First-principles data

cubic RuSe2, (001) surface plane, 12.0 Å thick film
functional: PBEsol
E_vac − E_CBM: 4.56 eV

monoclinic In2AlGaO6 (Cm)
functional: r2SCAN+D3(BJ)
average volume per atom: 12.2 A^3/atom